formula	functional	remark	computed energy gap of the insulator [eV]
GaAs/a-Er$_{0.5}$Sc$_{0.5}$O$_{0.91}$N$_{0.39}$ interface	dielectric-dependent PBE0	a learned potential made the glass; this method failed its lab check; 4f levels left out	3.735